Computed values

diamond-cubic Ge in Fd-3m, Ti in an interstitial position (Ti_i), at the measured lattice, charge +1, spin 3/2, about Td symmetry, nucleus: Ge with 4 Ge at 2.43 to 2.52 Å and 1 Ti at 2.57 Å, 2.57 Å from the atom with the most spin, mean of 4 alike; HSE (remark: the isotropic part lacks core polarization); ⁷³Ge Fermi contact hyperfine interaction 4.78 MHz; anisotropic ⁷³Ge hyperfine coupling constant b (A∥ = a + 2b) -0.26 MHz